First-principles data

Y3InO6 (yttrium indium oxide) (R-3, #148) was studied in r2SCAN0, of the electrons alone, at long wavelengths, where its optical anisotropy Δn equals 0.018 and its refractive index n equals 1.861. SrBiMnFeO6 (R3, #146) was studied in PBEsol+U, on the structure from r2SCAN+U, of the electrons alone, at long wavelengths, where its optical anisotropy Δn equals 0.015 and its refractive index n equals 3.085. Within r2SCANh, of the electrons alone, at long wavelengths, CaCdO2 (calcium cadmium oxide) (P4/mmm, #123) is found to have an optical anisotropy Δn of 0.006 and a refractive index n of 2.079. Within HSE06, of the electrons alone, at long wavelengths, Li2ZnGeS4 (I-4, #82) is found to have an optical anisotropy Δn of 0.066 and a refractive index n of 2.107. Within r2SCAN0, of the electrons alone, at long wavelengths, DyNbO4 (C2/c) is found to have an optical anisotropy Δn of 0.100 and a refractive index n of 2.022. Within r2SCAN, of the electrons alone, at long wavelengths, low clinoenstatite MgSiO3 is found to have an optical anisotropy Δn of 0.010 and a refractive index n of 1.655. Experimentally, it has a size of the birefringence of 0.009 (clinoenstatite, single crystal, at 589 nm) and a refractive index of 1.66 (clinoenstatite, at 589 nm). Within HSEsol, of the electrons alone, at long wavelengths, ordered In0.75Al0.25P (P-43m, #215) is found to have an optical anisotropy Δn of 0.000 and a refractive index n of 2.935. BaCaTi2O6 (barium calcium titanium oxide) (Amm2, #38) was studied in HSE06, of the electrons alone, at long wavelengths, where its optical anisotropy Δn equals 0.086 and its refractive index n equals 2.191. Within PBEsol+U, on the structure from r2SCAN+U, of the electrons alone, at long wavelengths, delafossite CuFeO2 (R-3m, #166) is found to have an optical anisotropy Δn of 0.133 and a refractive index n of 3.163. Within HSE06, on the structure from r2SCAN+U, of the electrons alone, at long wavelengths, Ag2MnV2O7 (silver manganese vanadium oxide) (P-42_1m, #113) is found to have an optical anisotropy Δn of 0.115 and a refractive index n of 1.910. Nb4VO12 (niobium vanadium oxide) (P1, #1) was studied in HSE06, on the structure from r2SCAN+U, of the electrons alone, at long wavelengths, where its optical anisotropy Δn equals 0.075 and its refractive index n equals 2.228. Within r2SCAN, of the electrons alone, at long wavelengths, BaGeTeO6 (P312) is found to have an optical anisotropy Δn of 0.111 and a refractive index n of 1.799. ordered Mg0.75Zn0.25Te (P-43m, #215) was studied in HSEsol, of the electrons alone, at long wavelengths, where its optical anisotropy Δn equals 0.000 and its refractive index n equals 2.361. Within HSEsol, of the electrons alone, at long wavelengths, Mg2Hg2TeSe3 (C2, #5) is found to have an optical anisotropy Δn of 0.027 and a refractive index n of 2.558. antifluorite Rb2Te (Fm-3m, #225) was studied in HSEsol, of the electrons alone, at long wavelengths, where its optical anisotropy Δn equals 0.000 and its refractive index n equals 1.790. B3 BeTe was studied in r2SCAN, of the electrons alone, at long wavelengths, where its optical anisotropy Δn equals 0.000 and its refractive index n equals 2.627. Measurements on it find a refractive index of 2.65 (at 589 nm). SmInS3 (samarium indium sulfide) (Pnma, #62) was studied in r2SCAN, of the electrons alone, at long wavelengths, where its optical anisotropy Δn equals 0.048 and its refractive index n equals 2.908. TiO(SO4) (Pnma, #62) was studied in HSE06, of the electrons alone, at long wavelengths, where its optical anisotropy Δn equals 0.150 and its refractive index n equals 1.823. Ba3Sc4O9 (barium scandium oxide) (R-3m, #166) was studied in r2SCAN0, of the electrons alone, at long wavelengths, where its optical anisotropy Δn equals 0.043 and its refractive index n equals 1.966. Within r2SCAN, of the electrons alone, at long wavelengths, ZnInGaO4 (R3m) is found to have an optical anisotropy Δn of 0.010 and a refractive index n of 2.022. Within r2SCAN, of the electrons alone, at long wavelengths, TlGaTe2 (thallium gallium telluride) (I4/mcm, #140) is found to have an optical anisotropy Δn of 0.153 and a refractive index n of 3.331. Within r2SCAN, of the electrons alone, at long wavelengths, ordered Hg0.25Zn0.75Te (Pmn2_1, #31) is found to have an optical anisotropy Δn of 0.040 and a refractive index n of 2.925. K3SbSe4 (R3c, #161) was studied in HSEsol, of the electrons alone, at long wavelengths, where its optical anisotropy Δn equals 0.023 and its refractive index n equals 2.052. LiGaSi2Se6 (Cc, #9) was studied in HSEsol, of the electrons alone, at long wavelengths, where its optical anisotropy Δn equals 0.121 and its refractive index n equals 2.317.